Computed values

At the r²SCAN level, SrCu2Ge2 (I4/mmm) shows a mean on site force constant (Sr) of 88 N/m, a mean on site force constant (Cu) of 72 N/m and a mean on site force constant (Ge) of 116 N/m.

According to r²SCAN, Ca2GaIrO6 (P21/c, #14) has a mean on site force constant (Ca) of 123 N/m, a mean on site force constant (Ga) of 218 N/m, a mean on site force constant (Ir) of 660 N/m and a mean on site force constant (O) of 189 N/m.

According to r²SCAN, Pr2(C2O4)(HPO3)2·4H2O (P-1, #2) has a mean on site force constant (Pr) of 235 N/m, a mean on site force constant (H) of 249 N/m, a mean on site force constant (C) of 886 N/m, a mean on site force constant (P) of 979 N/m and a mean on site force constant (O) of 426 N/m.

According to r²SCAN, δ-AlO(OH) (Pmn21, #31) has a mean on site force constant (Al) of 333 N/m, a mean on site force constant (O) of 345 N/m and a mean on site force constant (H) of 200 N/m.